{"compound": "MgCdSn₂Sb₄", "space_group": "#82", "method": "PET-OMat-S+D3(BJ) (machine-learned potential)", "E_f [eV/atom]": 0.00}
{"compound": "InGa₂Al₃Sb₆", "space_group": "#8", "method": "PBEsol", "E_f [eV/atom]": -0.10}
{"compound": "Mn₆SnGeC₂", "space_group": "#123", "method": "LDA", "remark": "doubtful: it includes the strain energy of another functional's geometry", "E_f [eV/atom]": -0.10}
{"compound": "CeOS", "space_group": "F-43m", "method": "PBEsol", "E_f [eV/atom]": -2.20}
{"compound": "CsInSeTe", "space_group": "#25", "method": "LAK", "remark": "doubtful: it includes the strain energy of another functional's geometry", "E_f [eV/atom]": -0.86}
{"compound": "lutetium monotelluride", "space_group": "#187", "method": "PBEsol", "E_f [eV/atom]": -1.14}
{"compound": "CaHfCu₁₀", "space_group": "#191", "method": "vdW-DF2", "remark": "doubtful: it includes the strain energy of another functional's geometry", "E_f [eV/atom]": -0.04}
{"compound": "Ru₂IrNiSi₈", "space_group": "#10", "method": "PBEsol", "E_f [eV/atom]": -0.43}